compound, symmetry, functional, λ_dip (reflectance) [nm], dip reflectivity R_dip [%]
ordered Ba0.2Sr0.8Zn, P4/mmm, DFT-r2SCAN, 690, 58
CuSBr, P-3m1, r²SCAN+rVV10, 550, 5